Computed values

Crystal, Case, Method, Remark, Tilt of the tails from the surface normal [degrees]
bare RuAl(110), "ordered monolayer of the thiol C11H22S (R-SH → RS* + ½ H2, R = undec-10-enyl), 3.99 molecules per nm², 1 per cell", rev-vdW-DF2, this kind of calculation missed its lab check; r2SCAN+rVV10's magnetism here may be an artefact; such tilts were far too large, 44